Compound	Case	Functional	Remark	Areal number density of film O to electrode Ru contacts [per nm²]	Minimum distance between O in the film and Ru in the electrode [Å]	⟨d⟩ of O(film)–Ru(electrode) contacts [Å]	Areal number density of film Zr to electrode O contacts [per nm²]	Minimum distance between Zr in the film and O in the electrode [Å]	⟨d⟩ of Zr(film)–O(electrode) contacts [Å]
shorted capacitor of tetragonal (P42/nmc) ZrO2 (100) between O-ended RuO2(100) electrodes	8 cation planes thick, clamped to the polar phase's lattice, pseudocubic indices, fourfold axis in the plane along the polar phase's long axis, rutile RuO2 strained to fit the film, single domain, at the wider of its two interfaces	r2SCAN+rVV10	not checked against measurements; an electrode reconstructed; an interface reacted	7.5	1.94	1.98	8.8	2.07	2.19